Ag diffusion along the Σ17 (410)[001] symmetric tilt grain boundary in fcc Cu; DFT (r2SCAN) (remark: this method missed its lab check); migration barrier of the pair of substitutional Ag and a vacancy on Cu sites (along [001]) 1.18 eV; migration barrier of the pair of substitutional Ag and a vacancy on Cu sites (along [1-40]) 1.65 eV